| Formula | Space group | System | Functional | Result |
|---|---|---|---|---|
| trigonal Cd5ZnSSe5 | P3m1, trigonal | -3% biaxial strain in the (0001) plane | PBEsol | calculated minimum vertical band gap 0.373 eV |
| orthorhombic ordered Zn0.6Hg0.4S0.8Te0.2 | Imm2, orthorhombic | -1.6% biaxial strain in the (001) plane | optB88-vdW | electronic density of states near the Fermi level (within about 0.2 eV) 0.032 states/eV per atom |
| orthorhombic ordered Ba0.5Sr0.5PtSn3 | Amm2, orthorhombic | - | r2SCAN+SOC | formation energy from the elements -0.7 eV atom⁻¹ |
| SrTiF6 | R-3m | on the lattice of SrCrF6 | PBEsol | G_VRH 24.45 GPa; Young's modulus (Voigt–Reuss–Hill average) 66.33 GPa; c11 104.3 GPa; c12 70.19 GPa; c13 45.53 GPa |
| hexagonal TiCr2AlC2 | P63/mmc, hexagonal | at 20 GPa | PBEsol | average volume per atom 10 A^3/atom |
| orthorhombic HfSi2O6 | C222, orthorhombic | at 20 GPa | r2SCAN | ρ 5.896 g/cc; mean nearest-neighbour distance 1.641 Å; min. O–1NN distance 1.594 Å; longest O–neighbour distance in the first coordination sphere 1.610 Å; ΔV/V0 -38.43 % |
| monoclinic XeC2O4F2 | C2/m, monoclinic | -1.5% biaxial strain in the (100) plane | HSE06+BSE | binding energy of the lowest Q = 0 exciton 3.980 eV |
| monoclinic ZrPtGe4 | P2/m, monoclinic | - | PBEsol | average volume per atom 18 A^3/atom |